Calculated properties

CaY<sub>3</sub>Se<sub>4</sub> (space group I4/mmm); r2SCAN meta-GGA; minimum Ca–Se interatomic distance: 2.88 angstrom; minimum Y–Se interatomic distance: 2.89 angstrom
Cs<sub>4</sub>PbMg<sub>3</sub>F<sub>12</sub> (space group R-3m); r2SCAN meta-GGA; minimum Mg–F interatomic distance: 1.95 angstrom; minimum Pb–F interatomic distance: 2.44 angstrom; minimum Cs–F interatomic distance: 3.11 angstrom
Zn<sub>2</sub>Ga<sub>3</sub>Al<sub>4</sub> (space group C2/m); r2SCAN meta-GGA; minimum Zn–Ga interatomic distance: 2.75 angstrom; minimum Ga–Al interatomic distance: 2.79 angstrom
BaGa<sub>2</sub>Al<sub>2</sub> (space group P4/nmm); r2SCAN meta-GGA; minimum Ga–Al interatomic distance: 2.65 angstrom; minimum Ba–Al interatomic distance: 3.47 angstrom
CaSn4Se5 (space group Immm); r2SCAN+rVV10; minimum Ca–Se interatomic distance: 2.96 angstrom; minimum Sn–Se interatomic distance: 2.99 angstrom
Pd2AuSn2 (space group P3m1); r2SCAN meta-GGA; minimum Pd–Sn interatomic distance: 2.62 angstrom; minimum Pd–Au interatomic distance: 2.75 angstrom
C<sub>15</sub>H<sub>11</sub>BrO (space group P-1); r2SCAN+rVV10; minimum C–H interatomic distance: 1.08 angstrom; minimum C–O interatomic distance: 1.23 angstrom; nearest-neighbour C–C distance: 1.35 angstrom; minimum C–Br interatomic distance: 1.91 angstrom
Y<sub>3</sub>N<sub>2</sub>S (space group P-3m1); r2SCAN meta-GGA; minimum Y–N interatomic distance: 2.40 angstrom; minimum Y–S interatomic distance: 2.78 angstrom
ScFeRh<sub>2</sub> (space group P4/mmm); r2SCAN meta-GGA; minimum Fe–Rh interatomic distance: 2.68 angstrom; minimum Sc–Rh interatomic distance: 2.68 angstrom
ZrTiO<sub>4</sub> (zirconium titanate) (space group P2/c); r2SCAN meta-GGA; minimum Ti–O interatomic distance: 1.85 angstrom; minimum Zr–O interatomic distance: 2.12 angstrom
Ca<sub>3</sub>LaRh (space group C2/m); r2SCAN meta-GGA; minimum La–Rh interatomic distance: 2.46 angstrom; minimum Ca–Rh interatomic distance: 2.86 angstrom
C<sub>8</sub>H<sub>11</sub>N<sub>4</sub>NaO<sub>8</sub> (space group P-1); r2SCAN+rVV10; minimum O–H interatomic distance: 0.97 angstrom; minimum N–H interatomic distance: 1.03 angstrom; minimum C–H interatomic distance: 1.08 angstrom; minimum C–O interatomic distance: 1.22 angstrom; minimum Na–O interatomic distance: 2.26 angstrom
C<sub>7</sub>H<sub>12</sub>Cl<sub>3</sub>CuNO (space group P-1); r2SCAN+rVV10; minimum H–O interatomic distance: 0.98 angstrom; minimum N–H interatomic distance: 1.03 angstrom; minimum H–C interatomic distance: 1.08 angstrom; minimum N–C interatomic distance: 1.34 angstrom; nearest-neighbour C–C distance: 1.37 angstrom; minimum Cu–O interatomic distance: 1.97 angstrom
Ca<sub>6</sub>Pd<sub>5</sub> (space group Immm); r2SCAN meta-GGA; minimum Ca–Pd interatomic distance: 2.99 angstrom
BiOTeSe<sub>2</sub> (space group P4/nmm); r2SCAN meta-GGA; minimum Bi–O interatomic distance: 2.37 angstrom; minimum Te–Se interatomic distance: 2.57 angstrom
Y<sub>3</sub>Rh<sub>9</sub>Sn<sub>3</sub>Si<sub>2</sub> (space group P-62m); r2SCAN meta-GGA; minimum Rh–Si interatomic distance: 2.40 angstrom; minimum Rh–Sn interatomic distance: 2.71 angstrom; minimum Y–Rh interatomic distance: 2.88 angstrom
RhIr2Te6 (space group C2/m); r2SCAN meta-GGA; minimum Ir–Te interatomic distance: 2.62 angstrom; minimum Rh–Te interatomic distance: 2.67 angstrom
Na<sub>2</sub>CeCoF<sub>8</sub> (space group P2/m); r2SCAN+U; minimum Co–F interatomic distance: 1.99 angstrom; minimum Ce–F interatomic distance: 2.21 angstrom; minimum Na–F interatomic distance: 2.23 angstrom
NiRh<sub>2</sub>Cu (space group P4mm); r2SCAN meta-GGA; minimum Ni–Cu interatomic distance: 2.48 angstrom; minimum Ni–Rh interatomic distance: 2.56 angstrom; minimum Rh–Cu interatomic distance: 2.62 angstrom
Sc<sub>8</sub>Co<sub>2</sub>In (space group Imm2); r2SCAN meta-GGA; minimum Sc–Co interatomic distance: 2.55 angstrom; minimum Sc–In interatomic distance: 2.81 angstrom
MgAu<sub>2</sub>In<sub>2</sub> (space group Pmmn); r2SCAN meta-GGA; minimum Au–In interatomic distance: 2.80 angstrom; minimum Mg–Au interatomic distance: 2.81 angstrom
Bi<sub>2</sub>InTaO<sub>7</sub> (space group Imma); r2SCAN meta-GGA; minimum Ta–O interatomic distance: 1.96 angstrom; minimum In–O interatomic distance: 2.15 angstrom; minimum Bi–O interatomic distance: 2.27 angstrom
BaYCuTe<sub>3</sub> (space group P2<sub>1</sub>/m); r2SCAN+rVV10; minimum Cu–Te interatomic distance: 2.64 angstrom; minimum Y–Te interatomic distance: 3.01 angstrom; minimum Ba–Te interatomic distance: 3.45 angstrom
KPbBeBr<sub>5</sub> (space group C2/c); r2SCAN+rVV10; minimum Be–Br interatomic distance: 2.19 angstrom; minimum Pb–Br interatomic distance: 2.89 angstrom; minimum K–Br interatomic distance: 3.13 angstrom
Ti8C4N (space group R-3m); r2SCAN meta-GGA; minimum Ti–C interatomic distance: 2.09 angstrom; minimum Ti–N interatomic distance: 2.14 angstrom
Ir<sub>5</sub>CuAl<sub>4</sub> (space group P4/mmm); r2SCAN meta-GGA; minimum Ir–Al interatomic distance: 2.52 angstrom; minimum Ir–Cu interatomic distance: 2.60 angstrom
Rb3Y3SnSe8 (space group R-3m); r2SCAN+rVV10; minimum Sn–Se interatomic distance: 2.76 angstrom; minimum Y–Se interatomic distance: 2.85 angstrom; minimum Rb–Se interatomic distance: 3.41 angstrom
C<sub>10</sub>H<sub>10</sub>F<sub>2</sub>O<sub>4</sub>S<sub>2</sub> (space group P-1); r2SCAN+rVV10; minimum C–H interatomic distance: 1.08 angstrom; minimum C–F interatomic distance: 1.34 angstrom; nearest-neighbour C–C distance: 1.38 angstrom; minimum O–S interatomic distance: 1.44 angstrom
Ag2MnInSe4 (space group I-4); r2SCAN+rVV10; minimum Mn–Se interatomic distance: 2.46 angstrom; minimum In–Se interatomic distance: 2.59 angstrom; minimum Ag–Se interatomic distance: 2.61 angstrom
ZrCu<sub>2</sub>Al<sub>2</sub> (space group I4/mmm); r2SCAN meta-GGA; nearest-neighbour Cu–Cu distance: 2.26 angstrom; minimum Cu–Al interatomic distance: 2.42 angstrom; minimum Zr–Cu interatomic distance: 2.98 angstrom
PrSm<sub>3</sub>S<sub>6</sub> (space group P2<sub>1</sub>/m); r2SCAN+rVV10; minimum Sm–S interatomic distance: 2.71 angstrom; minimum Pr–S interatomic distance: 2.93 angstrom
K2UCl5 (space group Pnma); r2SCAN+U; minimum U–Cl interatomic distance: 2.81 angstrom; minimum K–Cl interatomic distance: 3.17 angstrom